DFT results

Q: What does mBJ give for Mg6TeSeO12 (#148)?
A: The calculated Eg^dir is 4.864 eV.

Q: What does PBEsol give for In2Ga2P3Sb (#38)?
A: The atomic volume is 24.7 A^3/atom.

Task: estimate the MACE-MPA-0 (machine-learned potential) result for NaLuTi2O6 (#38).
Answer: minimum optical phonon frequency ω_min at the Γ point (imaginary modes negative) 28.87 cm^-1

Task: estimate the SevenNet-0+D3(BJ) (machine-learned potential) result for Al4TeSeS2 (#156).
Answer: elastic stiffness c44 6.64 GPa and VRH Poisson's ratio 0.299

Q: What does PBE give for Lu2FeB2C2 (#72)?
A: The formation energy from the elements is -0.08 eV/atom.

Task: estimate the PW91 result for Ni2Co5Pt3 (P3m1) (remark: doubtful: it includes the strain energy of another functional's geometry).
Answer: formation energy from the elements 0.07 eV/atom

Q: What does PBEsol give for TiTaWSi6 (#3) (under uniaxial strain of +1.5% in the [001] direction)?
A: The DOS near EF (about ±0.2 eV) is 0.348 states/eV per atom, the strain energy is 3.324 meV/atom and the uniaxial stress (tension positive) is 5.215 GPa.

Task: estimate the rev-vdW-DF2 result for PbSiGe2 (Pmm2).
Answer: atomic volume 27.2 A^3/atom

Q: What does r2SCAN+rVV10 give for ReMo3S8 (#44)?
A: The DOS near EF (about ±0.4 eV) is 0.236 states/eV per atom.

Q: What does revPBE give for Ni2GaBi (#31) (remark: doubtful: it includes the strain energy of another functional's geometry)?
A: The formation energy from the elements is -0.03 eV/atom.

Q: What does LDA give for trirutile-type Li2TiF6 (under uniaxial strain of -1.5% in the [100] direction)?
A: The calculated Eg^dir is 4.528 eV.

Task: estimate the PBEsol result for PbCd2Te3 (#156).
Answer: directionally averaged hole effective mass (harmonic mean) 0.507 m_0

Task: estimate the PBE result for GeZrO4 (P-4m2).
Answer: electron effective mass 0.27 m_0

Q: What does PET-OMat-S (machine-learned potential) give for HfWV2Si4 (#6)?
A: The incompressibility is 177 GPa.

Task: estimate the PBEsol result for W2Si3C5 (#119) ((001)-plane biaxial strain: -3%).
Answer: calculated energy gap 0.00 eV

Q: What does PBEsol give for Sr2PtO2S2 (#44) (remark: doubtful)?
A: The DOS near EF (about ±0.2 eV) is 0.160 states/eV per atom.